{"compound": "SnGe3Si2N8", "space_group": "R3m", "system": "Sb substituting for Si (6-fold site), 1 in 4", "method": "PBEsol+D3(BJ)", "remark": "doubtful: it includes the strain energy of another functional's geometry", "energy of substitution [eV]": 5.2}
{"compound": "ordered Hf0.25Zr0.25Ti0.5N", "space_group": "P-1", "system": "Bi at the Ti position, 1 in every 8 substituted", "method": "r²SCAN", "energy of substitution [eV]": 8.4}
{"compound": "ordered Hf0.5Zr0.5N", "space_group": "P-3m1", "system": "Sc at the Zr position, 1 in every 8 substituted", "method": "LDA", "energy of substitution [eV]": -0.1}
{"compound": "cubic strontium titanium oxide", "system": "Cl at the O position, 1 in every 24 substituted", "method": "optB88-vdW", "remark": "doubtful: it includes the strain energy of another functional's geometry", "energy of substitution [eV]": 4.1}
{"compound": "ordered Hf0.5Zr0.25Ti0.25N", "space_group": "P2/m", "system": "Nb at the Ti position, 1 in every 4 substituted", "method": "SCAN", "remark": "doubtful: it includes the strain energy of another functional's geometry", "energy of substitution [eV]": 1.3}
{"compound": "ordered W0.5Mo0.5S1.5Te0.5", "space_group": "P3m1", "system": "Cl at the S position (site 1 of 3), 1 in every 12 substituted", "method": "PET-MAD-S 1.6+D3(BJ) (machine-learned potential)", "energy of substitution [eV]": 0.9}
{"compound": "YAl2N3", "space_group": "P-3m1", "system": "Zr at the Al position, 1 in every 8 substituted", "method": "PET-OMat-S+D3(BJ) (machine-learned potential)", "energy of substitution [eV]": -1.1}
{"compound": "iron chromium sulfide", "space_group": "I41/amd", "system": "Co at the Cr position, 1 in every 8 substituted", "method": "r²SCAN", "remark": "doubtful: it includes the strain energy of another functional's geometry", "energy of substitution [eV]": 1.6}
{"compound": "PbSb2Te4", "system": "Al substituting for Pb in a sheet, 1 in 4", "method": "GGA-PBEsol", "energy of substitution [eV]": 0.6}
{"compound": "Ga2NP", "space_group": "R3m", "system": "O substituting for N, 1 in 7", "method": "MACE-MPA-0 (machine-learned potential)", "energy of substitution [eV]": -2.5}
{"compound": "TiCu6Ga", "space_group": "P4/mmm", "system": "Li at the Ga position, 1 in every 4 substituted", "method": "SevenNet-0 (machine-learned potential)", "energy of substitution [eV]": 0.3}
{"compound": "Sn2SiGe3", "space_group": "P3m1", "system": "Sb at the Sn position (next to 4 Sn), 1 in every 12 substituted", "method": "revPBE", "remark": "doubtful: it includes the strain energy of another functional's geometry", "energy of substitution [eV]": 0.1}
{"compound": "TeSe5", "space_group": "C2", "system": "P at the Te position, 1 in every 6, with +1.5% equibiaxial strain parallel to (010) in the ordered crystal's frame", "method": "optB88-vdW", "remark": "doubtful: it includes the strain energy of another functional's geometry", "energy of substitution [eV]": 0.6}
{"compound": "AgNaBr2", "space_group": "R-3m", "system": "I at the Br position, 1 in every 14 substituted", "method": "GGA-PBE", "remark": "doubtful: it includes the strain energy of another functional's geometry", "energy of substitution [eV]": 0.4}
{"compound": "MoSeTe", "space_group": "P-6m2", "system": "Sb at the Se position, 1 in every 8 substituted", "method": "SevenNet-0+D3(BJ) (machine-learned potential)", "energy of substitution [eV]": 0.9}
{"compound": "zinc silicon arsenide", "space_group": "R3m", "system": "Ga at the Zn position, 1 in every 7 substituted", "method": "GGA-PBE", "energy of substitution [eV]": -0.1}
{"compound": "Ga2AlN3", "space_group": "P63mc", "system": "Si substituting for Ga (site 1 of 2), 1 in 12", "method": "r²SCAN", "energy of substitution [eV]": 0.9}
{"compound": "Pt2Si", "space_group": "P31m", "system": "Ag substituting for Pt (11-fold site), 1 in 18", "method": "GGA-PBEsol", "energy of substitution [eV]": 0.4}
{"compound": "γ-MoC", "space_group": "P-6m2", "system": "Mn substituting for Mo, 1 in 18", "method": "MACE-MPA-0 (machine-learned potential)", "energy of substitution [eV]": 1.2}
{"compound": "Hg4Te3Se", "space_group": "P-43m", "system": "As substituting for Se, 1 in 4", "method": "PET-OMAD-S (machine-learned potential)", "energy of substitution [eV]": 0.9}
{"compound": "TiTaCN", "space_group": "R3m", "system": "S at the N position, 1 in every 7 substituted", "method": "GGA-PBE", "remark": "doubtful: it includes the strain energy of another functional's geometry", "energy of substitution [eV]": 2.4}
{"compound": "ordered Bi2S1.5Se1.5", "space_group": "Pm", "system": "Pb at the Bi position (site 7 of 8), 1 in every 16 substituted", "method": "optB86b-vdW", "remark": "doubtful: it includes the strain energy of another functional's geometry", "energy of substitution [eV]": 0.5}
{"compound": "ordered Ta0.5Nb0.5C", "space_group": "R-3m", "system": "P at the C position, 1 in every 14 substituted", "method": "MACE-MPA-0 (machine-learned potential)", "energy of substitution [eV]": 0.7}
{"compound": "BiSb5Se3Te6", "space_group": "P1", "system": "Si substituting for Sb (site 5 of 5), 1 in 10", "method": "r²SCAN+rVV10", "energy of substitution [eV]": 1.0}
{"compound": "NbReSi", "space_group": "P31m", "system": "Ge substituting for Si (6-fold site), 1 in 9", "method": "PET-OMAD-S (machine-learned potential)", "energy of substitution [eV]": 1.2}
{"compound": "CdZn2O3", "space_group": "P3m1", "system": "Ga at the Cd position, 1 in every 4 substituted", "method": "PET-OMAD-S (machine-learned potential)", "energy of substitution [eV]": -2.0}
{"compound": "ordered W0.5Mo0.5S0.5Te1.5", "space_group": "P3m1", "system": "P at the S position, 1 in every 4 substituted", "method": "LDA", "remark": "doubtful: it includes the strain energy of another functional's geometry", "energy of substitution [eV]": 1.3}
{"compound": "KHgAs", "space_group": "P63/mmc", "system": "Ga at the Hg position, 1 in every 8 substituted", "method": "r²SCAN", "energy of substitution [eV]": 0.2}
{"compound": "ordered Hf0.25Ti0.75Si0.75Ge0.25", "space_group": "Pm", "system": "Mo at the Ti position (site 3 of 3), 1 in every 12 substituted", "method": "r²SCAN", "energy of substitution [eV]": 1.4}
{"compound": "Ti6C5N", "space_group": "C2/m", "system": "S at the C position (site 1 of 3), 1 in every 15 substituted", "method": "LDA", "energy of substitution [eV]": -0.3}
{"compound": "Sc2Ge2Te5", "space_group": "P-3m1", "system": "In at the Ge position, 1 in every 8 substituted", "method": "rVV10", "energy of substitution [eV]": -0.2}
{"compound": "ZrMoS4", "space_group": "P-6m2", "system": "Br at the S position (next to 3 Zr), 1 in every 16 substituted", "method": "GGA-PBE", "remark": "doubtful: it includes the strain energy of another functional's geometry", "energy of substitution [eV]": -0.4}